DFT results

| Crystal | Space group | Case | Theory | Calculated band-gap energy [eV] |
|---|---|---|---|---|
| BaZnAsF (1 0 0) surface | P4/nmm | d_slab = 4.2 Å | PBEsol | 1.05 |
| TiZr₂S₆ | - | 2D sheet | rev-vdW-DF2 | 0.56 |